Computed values

Crystal	Symmetry	Theory	Remark	Result	experiment
trigonal Cd3BaTe4	P3121	r2SCAN+rVV10	-	highest hole effective mass in any crystal direction 3.03 m_e; splitting between the top two valence bands at the VBM 0.00 eV; closest approach in energy of the next band to the lowest conduction band in the vicinity of the CBM 0.10 eV; closest approach in energy of the top valence band to the next lower band around the VBM 0.00 eV; splitting between the spin-up and spin-down conduction band minima 0.00 eV; absolute VBM offset between spin channels 0.00 eV	-
tetragonal Cd2CsAsI2	P-4m2	r2SCAN+rVV10	or more	highest hole effective mass in any crystal direction 50 m_e	-
trigonal As2Te3	P-3m1	r2SCAN	-	highest hole effective mass in any crystal direction 0.24 m_e; m*_DOS,h 1.06 m_e; splitting between the top two valence bands at the VBM 0.55 eV; closest approach in energy of the top valence band to the next lower band around the VBM 0.26 eV	As2Te3 (monoclinic, P21/c): hole mass 0.5 m_e (density-of-states)
monoclinic Cr2NiS4	C2/m	r2SCAN+rVV10	-	highest hole effective mass in any crystal direction 3.61 m_e; splitting between the top two valence bands at the VBM 0.25 eV; closest approach in energy of the next band to the lowest conduction band in the vicinity of the CBM 0.26 eV; closest approach in energy of the top valence band to the next lower band around the VBM 0.10 eV	-